Formula & Symmetry & System & Functional & Mean transverse strain [%] \\
\hline
trigonal CrMoN2 & P3m1 & uniaxial strain ε = -2% along [1-100] & GGA-PBE & 0.466 \\
LiAlH4 & I41/a & +2% uniaxial strain along [001] & GGA-PBEsol & -0.248 \\
rhombohedral InGaAsSb & R3m & uniaxial strain ε = -2% along [0001] & GGA-PBEsol & 0.558 \\
rhombohedral InGaMgO4 & R3m & uniaxial strain ε = -0.5% along [0001] & GGA-PBEsol & 0.154 \\
tetragonal LaYAl2O6 & I-42m & uniaxial strain ε = -3% along [001] & GGA-PBEsol & 0.987 \\
gamma-LiBO2 & - & uniaxial strain ε = -0.5% along [001] & GGA-PBEsol & 0.174 \\
CsSnIBr2 perovskite & P4/mmm & uniaxial strain ε = +1% along [110] & r²SCAN & -0.311 \\
TaSiC2 & P3m1 & -4.5% uniaxial strain along [11-20] & DFT-LDA & 0.995 \\
tetragonal BaIn2 & P4/nmm & uniaxial strain ε = -3% along [110] & GGA-PBEsol & 0.647 \\
Li2SbNbO6 & R-3 & +1% uniaxial strain along [11-20] & GGA-PBEsol & -0.223 \\
In3Ga5N4As4 & P3m1 & -1.5% uniaxial strain along [1-100] & GGA-PBE & 0.444 \\
rhombohedral Al8AsP3Sb4 & R3m & uniaxial strain ε = +1% along [11-20] & GGA-PBEsol & -0.257 \\